Computed values

1. a-HfO2/a-InGaZn4O7 stack, Zn atom (bonded to 3 O at 1.95 to 2.00 Å; 2.2 Å from the defect's centre; 1.5 Å into the amorphous InGaZn4O7 from the interface) at an O vacancy with added 2 H (charge +4; 0.5 Å into the amorphous InGaZn4O7 from the interface) in a stack: r²SCAN ΔSCF on HSE06 geometries (remark: atoms' shifts narrowly missed their lab check; one small model of the interface; includes a wider rearrangement of the stack; an unsure alignment; atoms move off their sites; the passivant doesn't stay bonded at the defect; the defect has rebonded away from its first site) Zn 2p core-level shift (CLS) referenced to the same atom in the defect-free cell 0.78 eV
2. non-crystalline Ta2O5 carrying 4.7 OH per nm² of surface, N atom (in C8H20N2OTa; bonded to C and Ta) of the adsorbed product of the step O-Ta(NtBu)(NEt2)2* + H2O → O-Ta(NtBu)(NEt2)(OH)* + HNEt2 (earlier: Ta(NtBu)(NEt2)3 binds at O-H and loses NEt2 as HNEt2), coverage 0.79 × 10¹⁴ cm⁻²: PBEsol ΔSCF on r²SCAN+rVV10 geometries (remark: its lab check passed, but had no case like this; one small patch, and a learned potential made the glass; the surface is metastable, as it has a lower form; the product may have lower forms) N 1s binding energy (referenced to the vacuum level of the adsorbate-free surface, calibrated to one measured line) 401.79 eV